* CrAg3Se4 [P-43m]: r²SCAN+rVV10 density of states within about 0.4 eV of the Fermi level 0.539 states/eV per atom, spin polarisation near the Fermi level 34.54 %, largest spin moment on one atom 2.125 μB
* Ge2Bi2S5 [P-3m1], two-dimensional structure, 2-layer slab: mTASK ionization potential 5.62 eV
* ZnSnO3 (zinc metastannate) [R3m], two-dimensional structure, 2-layer slab: rev-vdW-DF2 (remark: doubtful) work function 5.62 eV
* TiSrP2O8 [C2/c], Cl_O (site 4 of 4), dopant: Cl, 3.12%: PBEsol+DMFT (remark: doubtful: the result may have an error that comes from the set-up or the analysis) largest lasting moment of a d shell in the paramagnet 0.019 μB, largest instantaneous moment of a d shell 1.064 μB
* 2H-niobium disulphide [P63/mmc], Se_S, substituted fraction x = 1/16: MS-B86bl (remark: doubtful: it includes the strain energy of another functional's geometry) substitution energy 0.16 eV
* IrRh2Ni2Al5 [R3m], (11-20) surface, 8.3 Å film: DFT-LDA (remark: doubtful: it includes the strain energy of another functional's geometry) surface energy 2.12 J/m²
* ordered Sc0.5Ga0.5N [R-3m], neutral Ga_Sc, 28-atom supercell, referenced to the pure elements: BEEF-vdW formation energy 3.80 eV
* V-Zn compound VZn7 [Fm-3m]: PBEsol+DMFT largest lasting moment of a d shell in the paramagnet 1.422 μB, largest instantaneous moment of a d shell 2.460 μB
* Li6AsPS2Se6 [Cm]: CAM-B3LYP theoretical band gap 5.47 eV
* Cr-Fe-Al compound Cr2FeAl [F-43m]: SevenNet-0 (machine-learned potential) lowest optical phonon at the zone centre (negative if imaginary) 124.2 cm⁻¹
* Ag2LiPO4 [I-4]: RPA@r²SCAN formation energy -1.67 eV per atom
* LaPdSi [I41md], (110) surface, 12.0 Å film: HSE06 hybrid DFT theoretical band gap 0.00 eV